| Compound | Symmetry | Functional | Remark | Energy of formation [eV/atom] |
|---|---|---|---|---|
| C₆H₈Br₂N₂Ni | P2/c | rSCAN | doubtful: it includes the strain energy of another functional's geometry | -0.26 |